Computed values

r2SCAN+D3(BJ) run on Sr₆CuN [C2/m] finished: V/N = 38.4 A^3/atom
DFT (PBEsol) run on Au₃TlTiS₄ [P4̄3m] finished: V/N = 23.9 A^3/atom